alpha-Ti [P63/mmc], +1.6% biaxial strain in the (0001) plane by PBE → lowest q = 0 optical phonon frequency ν_opt (minus sign if imaginary) 130.5 cm^-1
NbP [I41md], +1.5% biaxial strain in the (100) plane, other dimensions held by PET-MAD-S 1.6 (machine-learned potential) → lowest q = 0 optical phonon frequency ν_opt (minus sign if imaginary) 169.5 cm^-1
Ni3 O8 Sr2 Zr2 [I4/mmm] by MACE-MPA-0 (machine-learned potential) → lowest q = 0 optical phonon frequency ν_opt (minus sign if imaginary) -152.8 cm^-1
KAgGeF6 [F-43m] by PBE+D3(BJ) → lowest q = 0 optical phonon frequency ν_opt (minus sign if imaginary) -51.22 cm^-1
Fe4 Mn1 Nb1 [P-6m2] by SevenNet-l3i5 (machine-learned potential) → lowest q = 0 optical phonon frequency ν_opt (minus sign if imaginary) 55.49 cm^-1
Al2 Co3 Ta1 [Cm] by PET-OMat-S (machine-learned potential) → lowest q = 0 optical phonon frequency ν_opt (minus sign if imaginary) 95.68 cm^-1
gamma-GaSe [R3m], +2.4% biaxial strain in the (0001) plane by r²SCAN+D3(BJ) → lowest q = 0 optical phonon frequency ν_opt (minus sign if imaginary) 60.35 cm^-1
Al1 Bi2 La1 O6 [R3] by PET-OMat-S (machine-learned potential) → lowest q = 0 optical phonon frequency ν_opt (minus sign if imaginary) 72.81 cm^-1
CuAu-ordered In0.5Ga0.5Sb [P-4m2], under biaxial strain of +1% in the (001) plane by rSCAN → lowest q = 0 optical phonon frequency ν_opt (minus sign if imaginary) 50.96 cm^-1
chalcopyrite magnesium germanium diphosphide, same cell size and shape as MgSiP2 by PBE → lowest q = 0 optical phonon frequency ν_opt (minus sign if imaginary) 95.47 cm^-1
indium gallium zinc oxide [R3m], under biaxial strain of -2.4% in the (0001) plane by PBEsol → lowest q = 0 optical phonon frequency ν_opt (minus sign if imaginary) 84.31 cm^-1
half-Heusler TiCoAs [F-43m], at 5 GPa by PBEsol → lowest q = 0 optical phonon frequency ν_opt (minus sign if imaginary) 270.4 cm^-1, mean high-frequency relative permittivity 18.65
β′-TaRu by PET-OMat-S (machine-learned potential) → lowest q = 0 optical phonon frequency ν_opt (minus sign if imaginary) 142.2 cm^-1
Mg2 O3 Zn1 [P-3m1], -3% uniaxial strain parallel to [0001] by PBEsol → lowest q = 0 optical phonon frequency ν_opt (minus sign if imaginary) 153.4 cm^-1
C1 Hf3 N2 [P-3m1] by PET-OMAD-S (machine-learned potential) → lowest q = 0 optical phonon frequency ν_opt (minus sign if imaginary) 103.2 cm^-1
Mn2PdPtNi4 [Pmm2] by PET-OMat-S (machine-learned potential) → lowest q = 0 optical phonon frequency ν_opt (minus sign if imaginary) 109.0 cm^-1
rock-salt ScN [Fm-3m], -3% biaxial strain in the (001) plane, other dimensions held by PBEsol → lowest q = 0 optical phonon frequency ν_opt (minus sign if imaginary) 279.1 cm^-1
O6 Sc1 Sn2 Ta1 [Pmm2] by SevenNet-l3i5 (machine-learned potential) → lowest q = 0 optical phonon frequency ν_opt (minus sign if imaginary) -130.8 cm^-1
Ge9Sn [R3m] by PET-OMAD-S (machine-learned potential) → lowest q = 0 optical phonon frequency ν_opt (minus sign if imaginary) 34.46 cm^-1
Ge2HfTiO6 [Pmm2] by PBE → lowest q = 0 optical phonon frequency ν_opt (minus sign if imaginary) -166.4 cm^-1, mean high-frequency relative permittivity 5.838
α-cristobalite-like carbon dioxide [P4_12_12], -3.6% (001) biaxial strain, out-of-plane dimension fixed by PBEsol → lowest q = 0 optical phonon frequency ν_opt (minus sign if imaginary) 185.7 cm^-1, mean high-frequency relative permittivity 3.364, long-wavelength refractive index n_∞ averaged over polarisation directions 1.834, optical birefringence (extraordinary minus ordinary) 0.033 [lab value: unstrained CO2 (cubic): refractive index 1.4 (at 589 nm, solid CO2)]
W [P63/mmc] by PBE → lowest q = 0 optical phonon frequency ν_opt (minus sign if imaginary) 29.40 cm^-1
indium monobromide [Cmcm], -1% uniaxial strain parallel to [100] by LDA → lowest q = 0 optical phonon frequency ν_opt (minus sign if imaginary) 24.60 cm^-1
N2 Nb1 Ti1 [C2/m] by MACE-MPA-0 (machine-learned potential) → lowest q = 0 optical phonon frequency ν_opt (minus sign if imaginary) 88.44 cm^-1